Simulation summary

Q: What does PBEsol give for a Tl-on-Ga substitution in Ir2InGa (P4/mmm, No. 123) (1 in every 8 substituted)?
A: The density of states within about 0.4 eV of the Fermi level is 0.336 states/eV per atom.

Q: What does r2SCAN give for a Cd-on-Ga substitution in Ag2GaBO4 (I-4, No. 82) (1 in every 5 substituted)?
A: The substitution energy is 3.42 eV.

Task: estimate the PET-OMat-S (machine-learned potential) result for the (10-10) surface of Ag2PbMnCl6 (R-3) (7.7 Å film).
Answer: surface energy 0.05 J/m²

Q: What does LDA give for the (11-20) surface of Li2SrSe2 (P-3m1) (10.7 Å film)?
A: The electron affinity is 2.51 eV.

Q: What does MACE-MPA-0 (machine-learned potential) give for Ge2Si (Cmc2_1, No. 36)?
A: The volume is 22.4 Å³ per atom.

Experiment gives undoped BiNbO4 (phase not stated) a band gap of 2.6 eV.
Q: What does r²SCAN+D3(BJ)-ATM give for a W-on-Nb substitution in bismuth orthoniobate (C2/c, No. 15) (1 in every 4 substituted)?
A: The calculated widest gap near the Fermi level is 2.061 eV and the calculated gap between filled and empty levels is 0.371 eV.

Q: What does r²SCAN-L give for Sc2PtPd (P4/mmm, No. 123)?
A: The density of states within about 0.4 eV of the Fermi level is 0.665 states/eV per atom.

Task: estimate the PBEsol+DMFT result for MoMn2Co (Fm-3m, No. 225).
Answer: largest lasting moment of a d shell in the paramagnet 1.657 μB and largest instantaneous moment of a d shell 2.509 μB

Task: estimate the HSE06 result for Y5PtSe4 (I4/mmm) (remark: doubtful: it includes the strain energy of another functional's geometry).
Answer: formation energy -1.86 eV per atom

Q: What does r2SCAN give for neutral Li at an interstitial site in HMnNiO3 (Cmc2_1, No. 36) (simulation box of 24 atoms)?
A: The calculated widest gap near the Fermi level is 1.170 eV and the calculated gap between filled and empty levels is 0.000 eV.

Task: estimate the B1WC result for CsTe (Pbam, No. 55).
Answer: calculated widest gap near the Fermi level 1.923 eV and calculated gap between filled and empty levels 1.923 eV

Task: estimate the vdW-DF2 result for CdBe2HgTe4 (I-42m).
Answer: calculated band gap 0.60 eV

Task: estimate the SCAN result for a (001)-oriented surface of β-lead(IV) oxide (P4_2/mnm, No. 136) (film 8.5 angstroms in thickness) (remark: doubtful: it includes the strain energy of another functional's geometry).
Answer: surface energy 1.50 J/m²

Q: What does r2SCAN give for a Zn-on-Cu substitution in LaCuO3 (Imma, No. 74) (1 in every 8 substituted)?
A: The density of states within about 0.4 eV of the Fermi level is 0.236 states/eV per atom.

Q: What does r²SCAN+SOC give for Hf4In2BN (P-3m1)?
A: The density of states within about 0.4 eV of the Fermi level is 0.358 states/eV per atom.

Q: What does PBEsol give for Cu4Si2SeS5 (Cm, No. 8)?
A: The electron effective mass is 0.48 electron masses.

Q: What does PBEsol give for CrAlF6 (R-3, No. 148)?
A: The calculated widest gap near the Fermi level is 1.981 eV and the calculated gap between filled and empty levels is 1.981 eV.

Task: estimate the r2SCAN result for Sr2Zn2GeSn (P-6m2, No. 187).
Answer: formation energy -0.61 eV per atom

Task: estimate the LDA result for a (010)-oriented surface of Cd4ZnS4Te (Imm2, No. 44) (film 8.3 angstroms in thickness).
Answer: electron affinity 4.42 eV

Q: What does HSE12 give for HfZrPd12In2 (I4/mmm)?
A: The calculated band gap is 0.00 eV.

Q: What does r2SCAN give for β-copper tetraborate?
A: The lattice constant a is 10.80 Å, the lattice constant b is 6.476 Å and the lattice constant c is 5.108 Å.

Q: What does SevenNet-0+D3(BJ) (machine-learned potential) give for a S-on-O substitution (site 1 of 3) in keatite (silicon dioxide) (1 in every 24 substituted)?
A: The substitution energy is 3.85 eV.

Task: estimate the r²SCAN+rVV10 result for a (100)-oriented surface of In3Ga2As2Sb3 (I-4m2, No. 119) (film 6.6 angstroms in thickness) (remark: doubtful).
Answer: work function 4.62 eV

Task: estimate the PBEsol result for a (110)-oriented surface of CrB-type YGe (film 3.9 angstroms in thickness).
Answer: work function 2.75 eV